With PBEsol ΔSCF on r2SCAN geometries, we obtain for the magnesium–tin complex (Mg<sub>Zn</sub>–Sn<sub>Ga</sub>) in monoclinic IGZO (InGaZnO<sub>4</sub>) in P2/m (Ga and Zn ordered in rows, charge +1, atom: Mg with 5 O at 1.94 to 2.22 Å, part of the defect) (remark: such values missed their lab check, which had only other elements; the frozen core may make Mg's shifts 10 to 20% too large) a ΔE<sub>B</sub>(Mg 2p) relative to Mg_Zn (q = 0) of 0.31 eV.